Simulation summary

[mBJ] ordered ScTa0.5Nb0.5O4 (P2), neutral interstitial Nb, 24-atom supercell: net spin moment of the cell = 1 μB, largest spin moment on one atom = 1.585 μB
[DFT (r2SCAN)] nickel oxide (R-3m), Te on the Ni site, on 1 of 14 sublattice sites: net spin moment of the cell = 0.000 μB, largest spin moment on one atom = 1.599 μB
[rVV10] MoSeTe (Imm2), Bi on the Se site (site 2 of 2), on 1 of 8 sublattice sites (remark: doubtful: the moment doesn't fit the electron count, so bands are partly filled on this k-mesh): net spin moment of the cell = 0.766 μB, largest spin moment on one atom = 0.128 μB
[DFT (r2SCAN)] MgCd2Zn3Se6 (Cm), Ga on the Cd site (site 2 of 2), on 1 of 6 sublattice sites (remark: doubtful): net spin moment of the cell = 0.500 μB, largest spin moment on one atom = 0.129 μB
[optB88-vdW] ordered Ta0.5Nb0.5VO5 (P1), neutral missing O atom (site 8 of 10), 28-atom supercell: net spin moment of the cell = 2 μB, largest spin moment on one atom = 0.887 μB
[DFT (PBEsol)] Ta2WVS8 (P3m1), neutral missing Ta atom (site 2 of 2), 36-atom supercell (remark: doubtful): net spin moment of the cell = 0.000 μB
[AM05] AgIn5S4Se4 (P-42m), Zn on the In site (next to 2 S and 2 Se), on 1 of 10 sublattice sites (remark: doubtful: a missing or small moment may come from starting with too little spin, or none): net spin moment of the cell = 0.000 μB, largest spin moment on one atom = 0.000 μB
[r²SCAN+rVV10] pyrite-type magnesium peroxide, Co on the Mg site, on 1 of 16 sublattice sites: net spin moment of the cell = 3 μB, largest spin moment on one atom = 2.606 μB
[DFT (r2SCAN)] MgCd5Te6 (P-4m2), Sb on the Te site (site 1 of 3), on 1 of 12 sublattice sites (remark: doubtful): net spin moment of the cell = 0.333 μB, largest spin moment on one atom = 0.112 μB
[DFT (r2SCAN)] ordered In0.5Al0.5P0.5As0.5 (Pmm2), neutral missing Al atom (next to 4 As), 32-atom supercell (remark: doubtful: the moment doesn't fit the electron count, so bands are partly filled on this k-mesh): net spin moment of the cell = 1.663 μB, largest spin moment on one atom = 0.294 μB
[PBEsol+D3] InHS (P-1), neutral H vacancy, 24-atom cell: net spin moment of the cell = 1 μB, largest spin moment on one atom = 0.916 μB
[DFT (r2SCAN)] LiBC4N4 (P-43m), Si substituting for B, 1 in 4: net spin moment of the cell = 1 μB, largest spin moment on one atom = 0.052 μB
[r²SCAN+D4] KLiS (P63/mmc), Br substituting for S, 1 in 8 (remark: doubtful): net spin moment of the cell = 0.066 μB, largest spin moment on one atom = 0.002 μB
[HSE12s] LiSr2Fe2N3 (C2/c), neutral missing Sr atom, 32-atom supercell: net spin moment of the cell = 0.000 μB, largest spin moment on one atom = 2.993 μB
[DFT (r2SCAN)] Al4PAs3 (Pm), neutral P vacancy, 32-atom cell: net spin moment of the cell = 0.999 μB, largest spin moment on one atom = 0.091 μB
[PBE0] rock-salt yttrium nitride, Ru on the Y site, 25% Ru doping: net spin moment of the cell = 1 μB, largest spin moment on one atom = 0.607 μB
[DFT (PBEsol)] rock-salt PbTe (Fm-3m), W substituting for Pb, 1 in 16 (remark: doubtful: the moment doesn't fit the electron count, so bands are partly filled on this k-mesh): net spin moment of the cell = 3.007 μB, largest spin moment on one atom = 2.014 μB
[DFT (r2SCAN)] BaZrSiO5 (C2/c), neutral Ba on the Zr site, 32-atom supercell: net spin moment of the cell = 2 μB, largest spin moment on one atom = 0.561 μB
[r²SCAN+rVV10] CASN (P2_1), neutral missing Si atom, 36-atom supercell: net spin moment of the cell = 4 μB, largest spin moment on one atom = 0.664 μB
[hybrid DFT (HSE06)] tetragonal SRO (I4/mcm), In on the Sr site, on 1 of 8 sublattice sites: net spin moment of the cell = 15 μB, largest spin moment on one atom = 1.207 μB
[AM05] Ca4N2BrI (R-3m), Te substituting for Br, 1 in 4 (remark: doubtful: the moment doesn't fit the electron count, so bands are partly filled on this k-mesh): net spin moment of the cell = 0.535 μB, largest spin moment on one atom = 0.081 μB
[PBEsol+SOC] InYAl2N4 (P3m1), neutral missing Y atom, +3% biaxial strain in the (0001) plane of the ordered structure, 32-atom supercell (remark: doubtful): net spin moment of the cell = 3.002 μB
[SCAN+rVV10] GeSiO4 (Pmmm), neutral Si vacancy (site 2 of 2), 48-atom cell: net spin moment of the cell = 3.927 μB, largest spin moment on one atom = 0.466 μB
[N12-SX] Mg2FeO4 (I4_1/amd), Mn on the Mg site, on 1 of 8 sublattice sites: net spin moment of the cell = 21 μB, largest spin moment on one atom = 4.007 μB
[DFT (r2SCAN)] K2H6SnO6 (R-3), neutral missing H atom, 60-atom supercell: net spin moment of the cell = 1 μB, largest spin moment on one atom = 0.792 μB
[hybrid DFT (HSE06)] Pb3Hf2SnO9 (P3m1), N substituting for O (site 2 of 3), 1 in 18: net spin moment of the cell = 1 μB
[DFT (PBEsol)] HZn2BO4 (P21), neutral Zn vacancy (site 2 of 2), 32-atom cell: net spin moment of the cell = 2 μB, largest spin moment on one atom = 0.232 μB
[hybrid DFT (HSE06)] PdCo2NiGe2 (P3m1), Mn on the Ni site, on 1 of 6 sublattice sites (remark: doubtful): net spin moment of the cell = 23.12 μB
[HSE03] Ti4SnTe8 (I-4m2), neutral Te on the Ti site, 26-atom supercell: net spin moment of the cell = 3.405 μB, largest spin moment on one atom = 0.933 μB
[r²SCAN+D3(BJ)] TiN3Cl3 (P-1), neutral missing Cl atom (site 2 of 3), 28-atom supercell: net spin moment of the cell = 1 μB, largest spin moment on one atom = 0.544 μB
[vdW-DF-C09] α-K3NiO2, neutral missing K atom (4-fold site), 24-atom supercell: net spin moment of the cell = 5 μB, largest spin moment on one atom = 0.889 μB
[DFT (r2SCAN)] HfSnS3Se (Imm2), P on the S site (site 1 of 3), on 1 of 12 sublattice sites (remark: doubtful): net spin moment of the cell = 0.333 μB, largest spin moment on one atom = 0.143 μB